* In4Cu4TeSe3S4 (P1): DFT (LDA) (remark: doubtful: it includes the strain energy of another functional's geometry) ΔH_mix relative to CuInSeS (P1) and CuInTeS (P1) 8.980 meV/atom